## 4H-SiC (P6$_3$mc), vanadium substituting for Si, 4H polytype, charge -1, spin 1, on the quasi-cubic site of Si, about C3v symmetry, nucleus: V with 4 C at 2.02 to 2.06 Å, part of the defect and with the most spin
DFT-HSE06 results
remark: not checked against measurements
C$_Q$(⁵¹V): -0.76 MHz
EFG asymmetry (V$_{xx}$ − V$_{yy}$)/V$_{zz}$: 0.00